DFT results

## WSe2, recoiling Se atom, 2H polytype, bonded to 3 W, 150-atom cell at 0 K, at r2SCAN+rVV10's lattice, kicked about 3° off [0001], 47° from pointing at a bonded neighbour, on a line that passes 0.2 Å from the Se atom 3.3 Å ahead, one trajectory after a recoil of 42.8 eV
r2SCAN molecular dynamics results
number of vacant Se sites left: 0.00
number of vacant W sites left: 1
number of atoms left out of place (interstitial, shifted or on another element's site): 1
number of atoms that took a like atom's site: 0.00
final distance of the struck atom from its site: 0.0 Å